At the r2SCAN+rVV10 level, the reaction Si-O + H2 → Si-H + H-O of one molecule with one Si-O bond in normal-density SiO2 continuous random network generated by bond switching (at one 1.64 Å Si–O bond picked for a low product, with the attacked Si bonded to 4 O, and the leaving O to 2 Si at 143° to the bond, with the molecule next to it before reaction) (remark: the glass is a bond-switching model) shows a Si···O separation of the attacked centre and the leaving atom of 1.64 Å, a Si···H separation of the attacked centre and the guest molecule's attacking atom of 4.10 Å, a distance d(H–H) between the molecule's attacking atom and the atom being transferred of 0.75 Å and a distance between the leaving O and the transferred H of 5.42 Å.